First-principles data

Formula & Method & Remark & Result \\
\hline
film of cubic potassium hexafluorosilicate (110) on cubic germanium (110) & r²SCAN+rVV10 & - & work of separation 0.210 J m-2; minimum atom–atom distance between film and substrate 2.69 Å; dipole-induced potential shift at the interface -0.466 eV \\
cubic TiW (110) [bcc (110)]/cubic indium antimonide (110) & r²SCAN+rVV10 with HSE06 band edges & this method failed a lab check: a barrier's change between two metals on one substrate & barrier height Φ$_{Bn}$ -0.517 eV; barrier height Φ$_{Bp}$ 0.605 eV \\